DFT results

compound & symmetry & functional & remark & result \\
\hline
C₁₄H₁₃N₃O₇Zn & P-1 & r2SCAN+rVV10 & - & average QTAIM charge of N -0.60 e; average QTAIM charge of H 0.22 e; average QTAIM charge of Zn 1.38 e; average QTAIM charge of C 0.31 e; average QTAIM charge of O -0.96 e \\
Al1 Re2 & I4/mmm & DFT-r2SCAN & - & 11 component of the elastic stiffness tensor in Voigt notation 464 GPa; 12 component of the elastic stiffness tensor in Voigt notation 175 GPa; 13 component of the elastic stiffness tensor in Voigt notation 216 GPa; 33 component of the elastic stiffness tensor in Voigt notation 348 GPa; 44 component of the elastic stiffness tensor in Voigt notation 193 GPa; 66 component of the elastic stiffness tensor in Voigt notation 213 GPa \\
ordered Rb₂.₅K₀.₅Bi & P-6m2 & DFT-HSE06 & - & calculated smallest valence-to-conduction band separation at the same k-point 0.45 eV; calculated band gap with SOC 0.00 eV \\
Sc2 Si1 & Pnma & DFT-r2SCAN & - & volume scaling exponent of the magnetic moment 0.37; modulus of hydrostatic compression 84.0 GPa \\
elpasolite K₂NaInF₆ & - & r2SCAN+SOC & - & valence-band spin-splitting energy 0.00 meV; linear-in-k valence-band spin-splitting parameter 0.00 eV Å; spin-orbit-induced spin splitting in the conduction band 0.00 meV; spin-splitting parameter α of the conduction band 0.00 eV Å \\
YbFe6Ge6 & P6/mmm & DFT-r2SCAN & metallic, and in good metals electrons carry most of the heat & ratio of bulk to shear moduli (K/G) 1.53; longitudinal sound velocity 5.29 km/s; shear-wave speed cs 3.13 km/s; Debye-averaged speed of sound 3.46 km/s; Debye temperature θD 426 K; κ_min 1.1 W/(m K) \\
Ca1 Mg14 O16 V1 & Pmmm & DFT-HSE06 & - & magnitude of the largest V magnetic moment within atomic spheres 2.15 μB \\
Cs2 Ge1 Li2 O4 & P-1 & DFT-HSE06 & - & calculated E_gap 5.32 eV \\